Simulation summary

Compound & Space group & Case & measured & Functional & Theoretical VBM–CBM gap [eV] \\
\hline
InAlO$_{3}$ & P6$_{3}$/mmc, #194 & -1% biaxial strain in the (10-10) plane & - & HSE06@PBE & 3.81 \\
β-quartz SiO$_{2}$ & - & +1.5% uniaxial strain along [1-100], other dimensions held & unstrained SiO2 (amorphous, fused silica): band gap 9.0 eV (298 K) & GGA-PBEsol & 5.45 \\
InGaZnO$_{4}$ & R3m, #160 & - & InGaZnO4 (R-3m): band gap 3.5 eV (single crystal) & r²SCAN & 1.77 \\
AlB$_{2}$N$_{3}$ & P6$_{3}$mc, #186 & - & - & HSE06@PBE & 5.15 \\